1. Al2 In2 N3 P1 (space group #8), neutral phosphorus vacancy, 32-atom host supercell, chemical potentials taken from the elemental phases: r2SCAN formation energy E_f 2.63 eV
2. InAl2GaS6 (space group R3), neutral In-on-Al antisite (site 1 of 2), 30-atom cell, from the pure elements: LDA formation energy E_f 1.48 eV
3. Al2 As4 Ga3 P1 (space group #8), neutral phosphorus antisite on the aluminum site (next to 1 As and 3 P), 30-atom host supercell, chemical potentials taken from the elemental phases: PBEsol (remark: doubtful: it relaxed to a cell whose proportions differ from the given one's by over 8%) formation energy E_f 2.74 eV
4. Nb3 P4 Ta1 (space group #6), neutral tantalum vacancy, 32-atom host supercell, chemical potentials taken from the elemental phases: PBE formation energy E_f 2.11 eV